optPBE-vdW predicts that Ag3NO4 (P-43m) has a lowest zone-centre optic mode frequency (negative when imaginary) of -28.84 cm^-1.

PET-OMat-S (machine-learned potential) gives orthorhombic MnFe2Si3 (Cmmm) a lowest zone-centre optic mode frequency (negative when imaginary) of 177.8 cm^-1.

PBEsol+D4 predicts that monoclinic CsHTe (P21/m) has a lowest zone-centre optic mode frequency (negative when imaginary) of 13.34 cm^-1, an ε_∞ (isotropic average) of 3.732 and a long-wavelength refractive index n_∞ averaged over polarisation directions of 1.932.

PET-OMAD-S (machine-learned potential) predicts that BeMg4Se5 (I-4) has a lowest zone-centre optic mode frequency (negative when imaginary) of 81.80 cm^-1.

PET-OMat-S (machine-learned potential) gives orthorhombic Zr2CoSi2 (Immm) a lowest zone-centre optic mode frequency (negative when imaginary) of 174.2 cm^-1.

MACE-MPA-0 (machine-learned potential) predicts that orthorhombic MgCd3Se2Te2 (Cmmm) has a lowest zone-centre optic mode frequency (negative when imaginary) of -48.74 cm^-1.

PBEsol predicts that Mn2InAl (P4/mmm) has a lowest zone-centre optic mode frequency (negative when imaginary) of 122.6 cm^-1.

HSE06 gives tetragonal V2Al (I4/mmm) a lowest zone-centre optic mode frequency (negative when imaginary) of 284.2 cm^-1.

PBEsol predicts that monoclinic Ga2Al2P3Sb (Cm) has a lowest zone-centre optic mode frequency (negative when imaginary) of 54.47 cm^-1.

MACE-MPA-0 (machine-learned potential) gives orthorhombic Sc10Sb3P5Te2 (Amm2) a lowest zone-centre optic mode frequency (negative when imaginary) of 47.23 cm^-1.

SevenNet-l3i5 (machine-learned potential) gives trigonal CdHg2ZnS4 (P3m1) a lowest zone-centre optic mode frequency (negative when imaginary) of 22.46 cm^-1.

PBEsol+U gives PbCu2O2 (I41/amd) a lowest zone-centre optic mode frequency (negative when imaginary) of -167.8 cm^-1.